DFT results

Compound  Space group  Case  Functional  Remark  Result
monoclinic Mo2ReSe6  Cm, monoclinic  sheet, 2 layers  LDA  -  E_vac − E_F 4.3 eV
tetragonal Al2Pd5U  I4/mmm, tetragonal  substitutional tin impurity at the aluminum site, 12.5% Sn  r2SCAN  -  density of states N(E) averaged over approximately E_F ± 0.4 eV 0.566 states/eV per atom; spin polarization ratio near the Fermi energy 57.33 %; net spin magnetisation per cell 9.535 μ_B; maximum site-projected spin moment 2.405 μ_B
BaCuSi  P-6m2  -  r2SCAN  -  average volume per atom 25 Å³/atom
orthorhombic As3In5N2  Imm2, orthorhombic  substitutional tin impurity at the arsenic site (site 1 of 2), 1 in 9  r2SCAN  -  lattice constant a 3.916 Å; cell parameter along the b axis 20.61 Å; lattice parameter c 5.618 Å; ⟨d_NN⟩ (dopant site, 4-fold coordination) 2.747 Å; relative change in volume per atom 1.206 %
trigonal F6GaInMn  P312, trigonal  neutral interstitial fluorine, 27-atom cell  HSE06  -  calculated widest DOS gap near the Fermi level E_F 4.334 eV; calculated electronic gap between occupied and empty levels 0.088 eV; net spin magnetisation per cell 14 μ_B; maximum site-projected spin moment 4.392 μ_B
(100)-oriented tetragonal B2CCo2Tm surface  I4/mmm, tetragonal  3.5 Å film  r2SCAN  doubtful  E_vac − E_F 4.1 eV
monoclinic Ag2Al7SrY2  C2/m, monoclinic  -  r2SCAN+SOC  -  density of states N(E) averaged over approximately E_F ± 0.4 eV 0.380 states/eV per atom
(001)-oriented orthorhombic NbPRu surface  Pnma, orthorhombic  10.7 Å film  r2SCAN+D3(BJ)-ATM  -  E_vac − E_F 4.0 eV
Ru3Co  P-6m2  neutral Co-on-Ru antisite (next to 3 Co and 9 Ru), 36-atom cell  r2SCAN  -  density of states N(E) averaged over approximately E_F ± 0.4 eV 0.887 states/eV per atom; spin polarization ratio near the Fermi energy -12.50 %; net spin magnetisation per cell 15.8 μ_B; maximum site-projected spin moment 1.865 μ_B
WMoSSe3  Pmc21  -  MACE-MPA-0+D3(BJ) (machine-learned potential)  -  shear modulus (VRH average) 33.63 GPa; Young's modulus (Voigt–Reuss–Hill average) 83.77 GPa; ν_VRH 0.245
triclinic Ag3CuS8Sn2Zn2  P1, triclinic  -  r2SCAN  doubtful: the gap is so narrow that the bands may be inverted  electron band mass 0.12 m_0
monoclinic ordered Hf0.5Zr0.5SSe  Cm, monoclinic  sheet, 1 layer  HSE06+D3  -  CBM depth below vacuum 4.9 eV
monoclinic C2OSc8  C2/m, monoclinic  -  PBEsol  -  bulk modulus B 89 GPa
hexagonal Al3PtSi2Y3  P-62m, hexagonal  -  PBEsol  -  average volume per atom 19 Å³/atom
orthorhombic Fe5NiPt6  Cmmm, orthorhombic  neutral iron vacancy (site 2 of 3), 36-atom cell  HSE06  -  density of states N(E) averaged over approximately E_F ± 0.4 eV 0.276 states/eV per atom; spin polarization ratio near the Fermi energy -26.84 %; net spin magnetisation per cell 58.57 μ_B; maximum site-projected spin moment 3.706 μ_B
(100)-oriented orthorhombic As2CsNaPt surface  Cmcm, orthorhombic  10.2 Å film  PBEsol  -  surface energy σ 0.4 J m⁻²
triclinic AgAl2AuSTe3  P1, triclinic  -  r2SCAN  doubtful: it includes the strain energy of another functional's geometry  ΔH_mix relative to Ag2Al2STe3 (P1) and Au2Al2STe3 (P1) 11.15 meV atom⁻¹
Ti2NbPd8  C2/m  (001) surface, 12.0 Å film  r2SCAN  -  mean nearest-neighbor separation 2.615 Å; slab thickness d between the centres of the outermost atoms 11.21 Å; minimum interatomic distance 2.480 Å
orthorhombic CoMoO6Te  P21212, orthorhombic  sheet, 2 layers  r2SCAN+rVV10  not the ground state  mean nearest-neighbor separation 1.848 Å; thickness excluding van der Waals radii 16.24 Å; mean interlayer distance 8.765 Å
orthorhombic Co2CuF8Sr  Cmmm, orthorhombic  -  r2SCAN+rVV10  -  maximum site-projected spin moment 2.729 μ_B
arsenic trioxide (As2O3)  -  neutral oxygen vacancy (site 2 of 3) in a sheet, 20-atom cell, O-rich  PBEsol  -  defect formation enthalpy ΔH_f 3.0 eV
trigonal Ag3In4Sn  P3m1, trigonal  substitutional antimony impurity at the tin site, 1 in 4  HSE06  doubtful: the cells may differ in a second way, such as a distortion that only some of them made, so their differences needn't come from the stated change  density of states N(E) averaged over approximately E_F ± 0.4 eV 0.332 states/eV per atom
tetragonal AgPrSb2  P4/nmm, tetragonal  -  optB86b-vdW+U+SOC  -  calculated energy band gap 0.0 eV
tetragonal NbSi8W3  P4/mmm, tetragonal  substitutional antimony impurity at the silicon site (site 4 of 4), 1 in 32  r2SCAN+SOC  -  density of states N(E) averaged over approximately E_F ± 0.4 eV 0.181 states/eV per atom